DFT results

Crystal	Space group	System	Functional	Remark	Result
LaPdInGa2	Imm2	-	PBEsol	-	DOS within ~0.2 eV of EF 0.477 states/eV per atom
Co5Al4	I4/mmm	-3% biaxial strain in the (001) plane	PBEsol	-	mean atomic volume 11.5 Å3/atom
In4GaBN6	P3	-	r²SCAN	-	mean atomic volume 12.9 Å3/atom
ordered Pb3CdTe0.5S0.5Se3	I4mm	-	LDA	-	DOS within ~0.4 eV of EF 0.089 states/eV per atom
YUBi2	P4/mmm	-	LDA	-	E_form -0.27 eV atom⁻¹
Co5Pd4	I4/mmm	-	r²SCAN	doubtful: two programs disagree under PBEsol	extinction coefficient at 589 nm 4.337
Ni5GaP	P4/mmm	-	r²SCAN	-	stiffness matrix element C33 319.0 GPa; stiffness matrix element C44 111.0 GPa; Poisson's ratio (Hill) 0.292; longitudinal acoustic velocity (polycrystalline average) 6.400 km/s; polycrystalline transverse sound velocity 3.466 km/s; elastic-constant Debye temperature TD 513.9 K
BaHfPb2O6	P4mm	-	revTPSS	doubtful	directional harmonic mean hole mass ⟨1/mh*⟩⁻¹ 0.664 m_e